Task: estimate the r²SCAN and r²SCAN+rVV10 result for Bi2TeSe2 (R3m).
Answer: highest polar longitudinal optical phonon frequency 171 cm⁻¹

Task: estimate the DFT (r2SCAN) result for Mg2BO3F (Pnma).
Answer: highest polar longitudinal optical phonon frequency 1466 cm⁻¹

Task: estimate the r²SCAN+U and HSE06 result for CrBF5 (C2/c).
Answer: highest polar longitudinal optical phonon frequency 1210 cm⁻¹

Task: estimate the r²SCAN and r²SCAN+rVV10 result for PbTe2 (Pa-3).
Answer: highest polar longitudinal optical phonon frequency 106 cm⁻¹

Task: estimate the DFT (r2SCAN) result for LaLi3As2 (P-3m1).
Answer: highest polar longitudinal optical phonon frequency 412 cm⁻¹

Task: estimate the r²SCAN and r²SCAN+rVV10 result for Sr3Ge2As4 (P21/c).
Answer: highest polar longitudinal optical phonon frequency 280 cm⁻¹

Q: What does DFT (r2SCAN) give for MgGeB2O6 (R-3)?
A: The highest polar longitudinal optical phonon frequency is 1431 cm⁻¹.

Q: What does r²SCAN+U and HSE06 give for nickel manganite (NiMn2O4) (Imma)?
A: The highest polar longitudinal optical phonon frequency is 680 cm⁻¹.

Task: estimate the r²SCAN+U and HSE06 result for melilite-type CoSr2Ge2O7.
Answer: highest polar longitudinal optical phonon frequency 863 cm⁻¹

Task: estimate the DFT (r2SCAN) result for dysprosium oxysulfide (Dy2O2S) (P-3m1).
Answer: highest polar longitudinal optical phonon frequency 560 cm⁻¹

Q: What does DFT (r2SCAN) give for Al2Ca5Si3O14 (C2/c)?
A: The highest polar longitudinal optical phonon frequency is 1139 cm⁻¹.

Q: What does DFT (r2SCAN) give for cubic magnesium phosphide?
A: The highest polar longitudinal optical phonon frequency is 412 cm⁻¹.